First-principles data

## In₄Mg₃Te₉ (space group C2, no. 5)
r²SCAN+rVV10 results
mean atomic volume: 35.0 Å³ per atom

## Ru3O8 (space group Cmmm)
r²SCAN results
bulk modulus B0: 164 GPa

## Sn₈CrTi₃ (space group C2, no. 5)
r²SCAN results
magnetization M: 0.00 Bohr magnetons per atom

## Cu₁₃Ni₃ (space group Amm2, no. 38)
r²SCAN results
formation enthalpy: 0.03 eV per atom

## CaLaO2 (space group Fd-3m)
r²SCAN results
density: 5.67 g cm⁻³
ΔE vs. competing phases: 89 meV/atom
E_coh: 5.98 eV per atom
DOS(EF): 0.29 per eV per atom

## GaFeCu₂S₄ (space group P2₁, no. 4)
r²SCAN results
formation enthalpy: -0.62 eV per atom

## PdCoSr (space group P2₁/m, no. 11)
r²SCAN results
remark: the magnetic order is undecided
magnetization M: 0.63 Bohr magnetons per atom

## Ti₅Si₂O (space group Immm, no. 71)
r²SCAN results
magnetization M: 0.00 Bohr magnetons per atom